## AgSnN (space group P63mc)
r2SCAN results
ΔEf: 0.4 eV/atom

## SrPbZr2O6 (space group P4/mmm), on the lattice of SrCaZr2O6
r2SCAN results
avg. NN distance rNN: 2.233 Å
average distance from the Pb site to its 12 nearest neighbors: 2.945 Å